{"formula": "(0001)-oriented wurtzite Al0.67Sc0.33N between short-circuited titanium-terminated TiN(111) electrodes", "case": "8 cation planes thick, ordered alloy with zigzag chains of the rarer cation, rock-salt TiN strained to fit the film, abrupt single-domain model, polarized from bottom to top, with one added N atom in the layer of cation plane 6 from the bottom, one per 55 Å², neutral cell", "xc": "LDA on r2SCAN+rVV10 geometries", "remark": "not checked against measurements; the electrode is strained by up to 5.6%", "formation energy of the added N, relative to N2 at 0 K, uncorrected [eV]": 1.80}